We ran PBEsol interface line-up with HSE06 oxide band edges on ZrN on 1.8 nm HfO2 and 0.7 nm SiO2, cap plane with 1 Ti, oxygen plane with 3 vacant, contact plane with 4 vacant and found that its effective work function is 4.18 eV.
We ran PBEsol interface line-up with HSE06 oxide band edges on TiN gate on 2.8 nm HfO2 over a 0.7 nm SiO2 interlayer (3 O-plane and 4 contact-plane sites vacant, 4 C incorporated in the second plane) and found that its effective work function is 4.84 eV.
We ran PBEsol interface line-up with HSE06 oxide band edges on the TiC/HfO2/SiO2 structure (t_HfO2 = 2.2 nm, t_SiO2 = 0.4 nm) whose cap plane contains 1 Al, oxygen plane 3 empty site(s), contact plane 4 empty site(s) and second plane 1 N plus 2 O and found that its effective work function is 4.86 eV.